First-principles data

formula & case & method & remark & result \\
\hline
a free-standing (110) film of 10 cation layers cut from rock salt (Fm-3m) AlN & 2×2 cell, with 5 H2O taken up on each face per 46 Å² cell & r²SCAN+rVV10 & not checked against measurements & d_1,2 (cation layers numbered from the surface, mean of both surfaces) 1.442 Å; d_2,3 (cation layers numbered from the surface, mean of both surfaces) 1.423 Å; d_3,4 (cation layers numbered from the surface, mean of both surfaces) 1.428 Å; d_4,5 (cation layers numbered from the surface, mean of both surfaces) 1.423 Å; d_5,6 (cation layers numbered from the surface, mean of both surfaces) 1.427 Å \\
freestanding Hf$_{0.5}$Zr$_{0.5}$O$_2$ membrane with (100) faces and 8 cation layers, derived from the tetragonal P42/nmc polymorph & indexed on a 3.6 × 3.6 × 5.2 Å cell, Hf and Zr in alternate planes, with 1 × (3 O replaced by 2 N) on each face per 37 Å² cell & r²SCAN+rVV10 & not checked against measurements; it may have no barrier to the lower form; only metastable & vertical distance from cation layer 1 to cation layer 2, counted from the face where the vacuum level is higher 1.659 Å; vertical distance from cation layer 2 to cation layer 3, counted from the face where the vacuum level is higher 1.697 Å; vertical distance from cation layer 3 to cation layer 4, counted from the face where the vacuum level is higher 1.841 Å; vertical distance from cation layer 4 to cation layer 5, counted from the face where the vacuum level is higher 1.814 Å; vertical distance from cation layer 5 to cation layer 6, counted from the face where the vacuum level is higher 1.775 Å; vertical distance from cation layer 6 to cation layer 7, counted from the face where the vacuum level is higher 1.934 Å \\
isolated ZnO(0001) slab of 6 cation planes built from the P6_3mc wurtzite phase & 2×2 cell, with 1 × (F⁻ added on the positive face and H⁺ added on the negative face) per 36 Å² cell & r²SCAN+rVV10 & not checked against measurements & cation layer 1–2 spacing (numbering from the +P face) 2.503 Å; cation layer 2–3 spacing (numbering from the +P face) 2.540 Å; cation layer 3–4 spacing (numbering from the +P face) 2.546 Å; cation layer 4–5 spacing (numbering from the +P face) 2.548 Å; cation layer 5–6 spacing (numbering from the +P face) 2.552 Å \\
free-standing (010) slab of polar orthorhombic (Pca21) HfO$_2$ with 2 cation layers & polar axis c, in-plane lattice relaxed, with areas as cut, bare & r²SCAN+rVV10 & not checked against measurements; the film left that phase as it relaxed, and what it became depends on the search & d_1,2 (cation layers numbered from the surface, mean of both surfaces) 2.388 Å \\